According to DD-RSH-CAM, substitutional Sr on the Si site in zircon-type hafnium silicate (remark: this charge state isn't settled) has a Sr–O nearest-neighbour bond length for charge +4 of 2.36 Å, an off-centre displacement of the Sr atom at charge +4 of 1.06 Å, a Sr–O nearest-neighbour bond length for charge +3 of 2.27 Å, an off-centre displacement of the Sr atom at charge +3 of 0.94 Å, a Sr–O nearest-neighbour bond length for charge +2 of 2.26 Å and an off-centre displacement of the Sr atom at charge +2 of 0.79 Å.